Computed values

| Compound | Symmetry | Functional | Calculated band gap [eV] |
|---|---|---|---|
| Bi4NbO7Cl3 | Cm, monoclinic | HSE06 | 2.29 |